Calculated properties

gaseous ZnMe(OMe), name: methoxo(methyl)zinc by G0W0@ωB97X-D3(BJ)//ωB97X-D3(BJ) (remark: not checked against measurements) -> electron binding energy of occupied level 14, numbered downward from the highest with degenerate levels taken together 29.6 eV
gaseous TeCl(NMe2), name: chloro(dimethylamido)tellurium by G0W0@ωB97X-D3(BJ)//ωB97X-D3(BJ) (remark: not checked against measurements) -> electron binding energy of occupied level 14, numbered downward from the highest with degenerate levels taken together 24.7 eV, electron binding energy of occupied level 15, numbered downward from the highest with degenerate levels taken together 28.2 eV
gaseous In(NH2)(NHtBu)2, name: amidobis(tert-butylamido)indium by G0W0@ωB97X-D3(BJ)//ωB97X-D3(BJ) (remark: not checked against measurements) -> electron binding energy of occupied level 14, numbered downward from the highest with degenerate levels taken together 15.4 eV, electron binding energy of occupied level 15, numbered downward from the highest with degenerate levels taken together 15.5 eV, electron binding energy of occupied level 16, numbered downward from the highest with degenerate levels taken together 15.9 eV, electron binding energy of occupied level 17, numbered downward from the highest with degenerate levels taken together 18.1 eV, electron binding energy of occupied level 18, numbered downward from the highest with degenerate levels taken together 22.2 eV, electron binding energy of occupied level 19, numbered downward from the highest with degenerate levels taken together 23.0 eV